Calculated properties

Within PBE, ordered Sn₀.₅Si₀.₂₅Ge₀.₂₅O₂ [Immm] is found to have an average distance from Si to its 6 nearest neighbors of 1.841 Å.

In the lab, bulk Ta2O5 (phase not stated) shows a band gap of 3.9 eV. Within HSE06@PBE, the (010) surface of Ta2O5 [Cmmm] (19.5 Å film) is found to have a theoretical VBM–CBM gap of 2.85 eV.

Within PBEsol, the (010) face of MnP-type palladium monosilicide [Pnma] (3.5 Å thin film) is found to have a D(E) averaged from about 0.2 eV below to about 0.2 eV above EF of 0.494 states/eV per atom.

Within PBE, the (112̄0) face of KBiS₂ (potassium bismuth sulfide) [R3̄m] (6.2 Å thin film) is found to have an ionization energy of 4.26 eV.